Computed values

Formula, Space group, Method, Bulk modulus B [GPa]
Pt2ZnGa, I4/mmm, DFT-r2SCAN, 194